Computed values

DFT (r2SCAN) predicts that a Mg₃La/4H-SiC(0001) Schottky junction has an energy per unit interface area of 1.08 J m-2. r2SCAN with hybrid band edges gives the Al₀.₆Si₀.₄O₁.₂₄N₀.₃₁/4H-SiC interface (remark: a learned potential made the glass) a valence band offset (barrier for holes) of 2.038 eV.